Computed values

Task: estimate the r²SCAN result for a Hf-for-W substitution in tungsten mononitride (space group Pm-3m) (Δμ_i ≤ 0 and vacancy E_f ≥ 0 as the only bounds on the rich limits, no limits from other compounds) (remark: not checked against measurements).
Answer: dissolution energy of Hf from bulk Hf (W-rich) -1.11 eV and dissolution energy of Hf from bulk Hf (N-rich) -2.07 eV

Q: What does r²SCAN give for an O atom (bonded to 2 In and 1 Ga; to 3 In and 1 Ga without the defect; 3.27 Å from the defect) at an O vacancy (charge 0; the missing O was bonded to 4 In; nearest metals In at 1.7 Å, In at 2.1 Å, In at 2.1 Å, In at 2.3 Å and Ga at 3.3 Å) in amorphous In-Ga-Zn oxide (In:Ga:Zn = 3:2:1) (remark: such values missed their lab check; a learned potential made the glass; the sign means little, as η is near 1)?
A: The NQCC C_Q for ¹⁷O is -2.21 MHz and the quadrupolar asymmetry is 0.95.

Q: What does r2SCAN+rVV10 give for the etch step F2(g) → F (near the surface, with no covalent bond to it) + F (on the site's own Si), with none of the surface's bonds parted, where F isn't free, but shares its unpaired electron with O, 2.1 Å away (the first reaction of F2 near the Si-O back bond of (*O)3SiF) on α-cristobalite SiO₂(101) with 4.9 Q3 silanols per nm² (cell area 1.63 nm²) (remark: not checked against measurements)?
A: The reactant adsorption energy before reaction (negative means binding) is -0.23 eV.

Q: What does r2SCAN+rVV10 with HSE06 band edges give for a C-for-Sb substitution in ordered AlSb₀.₅As₀.₅ (space group P-4m2) (ordered alloy, under the most favorable growth conditions for the defect, Δμ_C = 0 eV and Δμ_Sb = -0.09 eV relative to the elemental phases) (remark: not checked against measurements)?
A: The defect formation energy at the valence band maximum (q = -1) is 1.93 eV and the defect formation enthalpy with the Fermi energy at midgap is 1.26 eV.

Task: estimate the rev-vdW-DF2 result for ring fragment cyclo[C(CH₂CH₃)CH₂CH₂CH₂CH] adsorbed on the Al-terminated Ni₂Al₃(10-11) facet (remark: this method missed its lab check).
Answer: E_ad (negative = bound) -1.57 eV and formation energy (reference species: CH₄(g), H₂(g)) 4.31 eV

Task: estimate the HSE06-D3(BJ)//r2SCAN+rVV10 result for a neutral Y atom on Al's site in H-covered AlN(0001) (H on three top atoms in four, 1.00 nm² cell) (remark: includes a rearrangement of the surface; its k-points omit Γ, so the gap may be too wide).
Answer: computed gap of the thin slab with its surface states (with Y in the top atomic layer (a covered site)) 5.02 eV, highest occupied level of the slab (with Y in the top atomic layer (a covered site), relative to vacuum) -7.88 eV, lowest unoccupied level of the slab (with Y in the top atomic layer (a covered site), relative to vacuum) -2.86 eV, computed gap of the thin slab with its surface states (with Y in the top atomic layer (a threefold site)) 5.04 eV, highest occupied level of the slab (with Y in the top atomic layer (a threefold site), relative to vacuum) -7.83 eV and lowest unoccupied level of the slab (with Y in the top atomic layer (a threefold site), relative to vacuum) -2.80 eV

Q: What does RPBE give for a regular Al-O bond in the near-interface region of Al₂SiO₅ on the (0001) surface of GaN (1.1 Å into the amorphous Al2SiO5 from interface 2, the N face, (000-1), of GaN against Al2SiO5, total charge 0, reaction: Al-O + H2 → Al-H + H-O) (remark: one path at one site in one model; the bonds that change differ from those named; the products have a lower arrangement; not checked against measurements)?
A: The activation energy for the reverse reaction, E_a,r is 0.70 eV and the energy change of the reaction (products minus reactants) is 0.44 eV.

Task: estimate the r²SCAN result for N on S's site next to Nb on Mo's site in 2H-MoS2 (space group P63/mmc) (2H polytype, at the measured lattice, charge -1, Cs symmetry, atom: the defect's N, with 2 Mo and 1 Nb as neighbours).
Answer: ω_E (stiffest axis, all other atoms clamped) 569 cm⁻¹, second-highest vibrational wavenumber from the single-atom partial Hessian (all other atoms frozen) 557 cm⁻¹ and lowest vibrational wavenumber from the single-atom partial Hessian (all other atoms frozen) 521 cm⁻¹

Q: What does PBEsol on r2SCAN geometries give for Ag migration by the vacancy mechanism in V2AlC (space group P63/mmc) (on Al's site, paired with a vacancy of Al) (remark: not checked against measurements; activation energies built on it missed their lab check)?
A: The activation energy for migration within the (001) plane is 0.77 eV and the peak energy of the highest impurity–vacancy exchange step, measured from the most strongly bound impurity–vacancy pair is 0.76 eV.

Task: estimate the HSE06 on r2SCAN geometries result for an O atom (bonded to 2 Ga and 1 Zn; 3.66 Å from the defect) at interstitial H (charge +1; as a hydroxyl; nearest metals Zn at 2.3 Å, Ga at 2.4 Å, Zn at 2.5 Å, Ga at 2.7 Å and Ga at 3.2 Å) in a-GaZnO (Ga:Zn = 2:1) (remark: such values missed their lab check; a learned potential made the glass; includes a lasting rearrangement of the glass).
Answer: NQCC C_Q for ¹⁷O 4.80 MHz

Q: What does PBEsol give for the band of the O-H stretch of hydrogen-bonded OH bonded to two Hf (the higher in wavenumber of 2 such; one mode per cell) at the reacting site after the step O-H* + Si(nPr)Cl3 → O-Si(nPr)Cl2* + HCl on (-111) facet of monoclinic HfO₂ hydroxylated to 2.3 terminal and 2.3 bridging OH sites per nm² (simulation cell of 1.3 nm²) (remark: the product may have lower forms)?
A: The mean bond length ⟨r⟩ of the stretching bonds is 1.005 angstrom.

Q: What does LAK on r2SCAN geometries give for an In atom (bonded to 6 O; 3.31 Å from the defect) at an O vacancy (charge +2; the missing O was bonded to 3 In; nearest metals In at 2.1 Å, In at 2.2 Å, In at 2.4 Å, Ga at 3.2 Å and In at 3.3 Å) in amorphous InGaZnO₄ (remark: such values missed their lab check, which had only other elements; a learned potential made the glass)?
A: The ¹¹⁵In quadrupolar coupling constant C_Q is 120 MHz.

Task: estimate the rev-vdW-DF2 result for AlI₃(ad) → AlI₂(ad) + I(ad) on Al/Ni-terminated NiAl(110) precovered with CO at 8.5 × 10¹⁴ cm⁻² (A = 0.94 nm²) (remark: this method missed its lab check on clean surfaces' barriers).
Answer: energy barrier for the surface reaction from the adsorbed initial state 0.67 eV

Task: estimate the LDA result for a bilayer of HfSSe (S-Hf-Se from the bottom) on HfSSe (Se-Hf-S from the bottom) sliding from AcB CaB to AcB AbC stacking (stacking order: bottom → top, anions: uppercase) (remark: the same calculation in r2SCAN+rVV10 missed its lab check).
Answer: shear domain-wall width w from the Frenkel-Kontorova (FK) model 4.92 nm

Task: estimate the DD-RSH-CAM result for a Sr-for-Ge substitution in tetragonal germania (remark: a charge may not be stable).
Answer: 0–0 transition energy for electron capture starting from charge state -1 3.11 eV, d_FC (electron capture, initial charge state -1) 1.61 eV, ⟨ħω⟩ (e⁻ capture, initial q = -1) 66 meV, S (Huang–Rhys, lower bound) for e⁻ capture at q = -1 24.5, classical barrier for nonradiative electron capture in the -1 charge state 0.35 eV and PL peak position for radiative electron capture by the -1 charge state 1.50 eV

Q: What does r²SCAN give for an O atom (bonded to 3 Ga; 3.25 Å from the defect) at an O vacancy holding one H (charge -1; as H on metal; the missing O was bonded to 3 Ga; nearest metals Ga at 1.4 Å, Ga at 1.9 Å, Ga at 2.0 Å, Ga at 3.2 Å and Ga at 3.5 Å) in a-InGaO (In:Ga = 1:5) (remark: such values missed their lab check; a learned potential made the glass; metals trap two of the electrons, and in HSE06 such forms are almost never as stable as charge +1; the sign means little, as η is near 1)?
A: The NQCC C_Q for ¹⁷O is -2.50 MHz and the quadrupolar asymmetry is 0.94.

Q: What does transition-state theory on HSE06-D3(BJ)//r2SCAN+rVV10 give for the reaction AsH2C(CH3)3(g) + CH3* → AsHC(CH3)3* + CH4(g) (exchange with a surface group; the molecule's H atom bonds to the surface group's C atom, and the rest of the molecule stays on the surface) at a surface In atom on otherwise adsorbate-free InP(110) surface (H on an adjacent P, 1.47 nm² surface cell) (remark: not checked against measurements)?
A: The lg(k/s⁻¹), adsorbed state → TS, at 400 °C is 4.2, the lg(k/s⁻¹), adsorbed state → TS, at 550 °C is 5.7 and the lg(k/s⁻¹), adsorbed state → TS, at 700 °C is 6.7.

Task: estimate the r2SCAN on HSE06 geometries result for a substitutional Au dopant in cubic diamond (carbon) (charge 0, spin 3/2, about Td symmetry, nucleus: C with 4 C at 1.49 to 1.56 Å, 2.59 Å from the atom with the most spin, mean of 12 alike) (remark: in a test radical the isotropic part was over 25% off the all-electron value).
Answer: A_iso(¹³C) -3.99 MHz and anisotropic ¹³C HFC A_aniso (A∥ = A_iso + 2A_aniso) 0.53 MHz

Task: estimate the PBEsol ΔSCF on r2SCAN+rVV10 geometries result for a Cl atom (bonded to Al of the surface) of reacted SiHCl3 (split into Cl2HSi (on O) and Cl (on Al)) on a-Al₂O₃ (7.2 F/nm²) (θ = 0.90 nm⁻²) (remark: not checked against measurements; one small patch, and a learned potential made the glass; the surface is metastable, as it has a lower form; other products may be lower).
Answer: Cl 2p3/2 binding energy minus that of Cl bonded to Si in gaseous SiHCl₃ -1.85 eV

Q: What does r2SCAN with semicore states give for an In atom (bonded to 6 O at 2.11 to 2.29 Å) in amorphous In-Ga-Zn-O (In:Ga:Zn = 2:3:1) (quenched structure 3, no defects) (remark: such values missed their lab check, which had only other elements; a learned potential made the glass)?
A: The ¹¹⁵In quadrupolar coupling constant C_Q is -161 MHz.

Q: What does r2SCAN+rVV10 give for the ligand transfer F* + Si(CH3)4 → CH3* + SiF(CH3)3, which hands CH3 to a top Sc atom (originally bonded to 6 F) on ScF₃(100) surface at a six-coordinate site (cell area 1.62 nm²)?
A: The ΔZPE of activation from the adsorbed state is -0.05 eV, the ZPE(TS) − ZPE(separated reactants) is -0.03 eV, the zero-point energy correction to the pre-reaction adsorption energy is 0.02 eV and the reaction ZPE change, ΔZPE_rxn (separated products minus separated reactants) is -0.04 eV.

Q: What does HSE06 on r2SCAN geometries give for a Zn atom (neighbours O at 1.99, 2.07, 2.21 and 2.22 Å; H at 1.67 Å; nearest metal Zn at 3.06 Å; 1.67 Å from the defect) at an O vacancy holding one H (charge -1; as H on metal; the missing O was bonded to 2 In, 1 Ga and 1 Zn; nearest metals Ga at 1.8 Å, In at 2.1 Å, In at 2.2 Å, Zn at 2.2 Å and In at 3.5 Å) in amorphous In-Ga-Zn oxide (In:Ga:Zn = 5:1:3) (remark: such values missed their lab check; a learned potential made the glass; it may ionize in a larger cell; metals trap two of the electrons, and in HSE06 such forms are almost never as stable as charge +1; the sign means little, as η is near 1)?
A: The ⁶⁷Zn NMR quadrupolar coupling parameter C_Q is 9.4 MHz and the quadrupolar asymmetry is 0.96.

Task: estimate the HSE06 result for a defect pair of a Fe-for-Ga substitution and an In-for-Ga substitution in wurtzite gallium(III) nitride (space group P6₃mc) (charge +1, spin 2, about Cs symmetry, nucleus: Ga with 4 N at 1.94 to 1.98 Å, 3.17 Å from the atom with the most spin, mean of 2 alike) (remark: the isotropic part lacks core polarization).
Answer: gallium-69 contact hyperfine constant 14.7 MHz and anisotropic part (A∥ − a_iso)/2 of the ⁶⁹Ga hyperfine interaction 1.00 MHz

Task: estimate the PBEsol (partly with r2SCAN force constants) + T-matrix and Boltzmann transport result for interstitial P in bixbyite indium(III) oxide (space group Ia-3) (q = +5, defect density 1×10²⁰ cm⁻³, without phonon-carrier scattering) (remark: the same calculation in r2SCAN missed its lab check on dopants that give free carriers; the defect's scattering is probably a little low; rough, as an atom is too loosely held to be harmonic).
Answer: κ_ph at T = 200 K 5.01 W/(m·K), κ_ph at T = 400 K 3.80 W/(m·K) and κ_ph at T = 600 K 3.18 W/(m·K)

Q: What does rev-vdW-DF2 give for AlH(CH₃)₂* dissociation into Al(CH₃)₂* and H* on Al-terminated Al₃Ti(110) with 15.0 preadsorbed F atoms per nm² (A = 1.4 nm²) (remark: this method puts whole depositions too far uphill; the surface itself rearranges; an adsorbed state may be short-lived; the layer has a lower arrangement that the search missed; may include a further rebuilding of the surface)?
A: The reaction energy at infinite separation of the adsorbed species is -1.35 eV.

Task: estimate the ωB97M-V/C-PCM//B3LYP-D4 with no outer waters result for the reaction [TaO(C₆H₄O₂)(OH)₂(H₂O)]⁻(aq) + C₆H₆O₂(aq) ⇌ [Ta(C₆H₄O₂)₂(OH)₂]⁻(aq) + 2 H₂O (ligand, in any protonation state: catecholate) (remark: not checked against measurements, and ωB97M-V/SMD's mean absolute error on binding constants is 9.3 log units).
Answer: log K_eq at 25 °C 9.6

Q: What does r2SCAN ΔSCF on r2SCAN+rVV10 geometries give for an N atom (bonded to 2 C and Hf, and to Ga of the surface; N-C 1.49 to 1.50 Å, N-Hf 2.22 Å, N-surface Ga 2.02 Å) of intact adsorbed Hf(NMe2)4 on bare β-Ga2O3(010) (coverage 0.73 per nm²) (remark: its lab check passed, but had no case like this; the surface is metastable, as it has a lower form; partly dissociated, with a bond stretched by over 18%; a bond of the surface opens)?
A: The N 1s BE (vs. E_vac of the adsorbate-free surface, one-point calibration to experiment) is 404.85 eV.

Task: estimate the TASK result for C_i near the SiO₂/4H-SiC(0001) and (000-1) interfaces (structure model 3) (3.6 Å into the 4H-SiC from interface 2, the C face, (000-1), of 4H-SiC against SiO2, bonded to 1 C + 3 Si at charge +2, bonded to 1 C + 3 Si at charge -2) (remark: one site in one model; includes a wider rearrangement of the stack; not converged with the cell's size; its depth differs with its charge; the same calculation in HSE06 missed its lab check).
Answer: U_eff (q = -1) 0.71 eV

Task: estimate the HSE06 on r2SCAN geometries result for an O atom (bonded to 1 Ga and 2 Zn; 3.00 Å from the defect) at an O vacancy holding one H (charge +1; as H on metal; the missing O was bonded to 1 Ga and 2 Zn; nearest metals Ga at 1.7 Å, Zn at 2.0 Å, Zn at 2.1 Å, Ga at 3.0 Å and Zn at 3.4 Å) in a-GaZnO (Ga:Zn = 1:2) (remark: such values missed their lab check; a learned potential made the glass).
Answer: NQCC C_Q for ¹⁷O 4.06 MHz

Task: estimate the r2SCAN-D4/SMD//B3LYP-D4 with 12 explicit outer waters result for the aqueous-phase conversion of [Ru(NO₃)₂(H₂O)₄]⁺ to [Ru(NO₃)₂(OH)(H₂O)₃] with release of H⁺ (ligand, in any protonation state: nitrate) (remark: the same calculation in ωB97M-V/SMD missed its lab check; the method's mean absolute error on like measurements is 2.6 log units).
Answer: acid ionization constant (pK_a) at 25 °C 0.6

Task: estimate the optB88-vdW//rev-vdW-DF2 result for RuCl* on Al/Ru-terminated RuAl(110) (remark: the same calculation in rev-vdW-DF2 missed its lab check).
Answer: formation energy w.r.t. Ru(s) + HCl(g) + H₂(g) -0.26 eV

Q: What does DD-RSH-CAM give for a Zn-for-Y substitution in Y₃Al₅O₁₂ garnet (remark: a lower state may be missing; a further charge may be stable; this method missed its lab check)?
A: The upper limit of the stable charge-state range is 2 e.